Simulation summary

[r2SCAN+D3(BJ)] SnSTe (No. 186), +2% axial strain along [1-100] at fixed cross-section: lowest ω_opt(Γ) (< 0 if imaginary) = 23.55 cm⁻¹
[N12] Co₂IrNb (No. 123): cell volume per atom = 12.7 A^3/atom
[WC] Cd₂SiTe₄ (No. 121): theoretical smallest direct gap = 1.443 eV
[HSE06] La2PdCu (Amm2): electronic density of states near the Fermi level (within about 0.2 eV) = 0.755 states/eV per atom, average Fermi velocity = 3.749 10⁵ m/s, isotropic shear modulus μ (Hill approximation) = 12.88 GPa, modulus of elasticity (Hill average) = 35.82 GPa, Poisson's ratio (Hill) = 0.390, longitudinal acoustic velocity (polycrystalline average) = 3.157 km/s
[PBEsol] AlCa₂Si₃ (No. 44): electronic density of states near the Fermi level (within about 0.2 eV) = 0.305 states/eV per atom, isotropic shear modulus μ (Hill approximation) = 42.44 GPa, modulus of elasticity (Hill average) = 103.8 GPa, direction-averaged Drude plasma frequency = 4.146 eV, orientationally averaged ρλ figure of merit = 19.55 10⁻¹⁶ Ω m², Poisson's ratio (Hill) = 0.223
[PBEsol] V2W2CN (I-4m2): ab-plane ρ × λ = 10.55 10⁻¹⁶ Ω m², product of resistivity and electron mean free path along the c direction = 11.28 10⁻¹⁶ Ω m², Poisson's ratio (Hill) = 0.255, longitudinal acoustic velocity (polycrystalline average) = 6.486 km/s, transverse acoustic velocity v_T in polycrystalline form = 3.719 km/s, Debye temperature Θ_D from the average sound velocity = 549.5 K
[LDA] Al₃Ga₅N₇Sb (No. 156): theoretical band gap = 0.00 eV
[HSE06] Sn₂YMg (No. 123): Debye temperature Θ_D from the average sound velocity = 228.0 K
[PBEsol] NiHf (No. 129): cell volume per atom = 15.6 A^3/atom
[PBEsol] Zr₃Y (No. 123): cell volume per atom = 24.1 A^3/atom
[PET-OMAD-S (machine-learned potential)] AgCuLa₂Mg₂P₄ (No. 8): cell volume per atom = 20.6 A^3/atom
[PET-OMAD-S (machine-learned potential)] ZnAgPdHf (No. 216): isotropic shear modulus μ (Hill approximation) = 24.22 GPa, modulus of elasticity (Hill average) = 68.69 GPa, c11 = 150.3 GPa, c12 = 133.6 GPa, c44 = 47.57 GPa, Poisson's ratio (Hill) = 0.418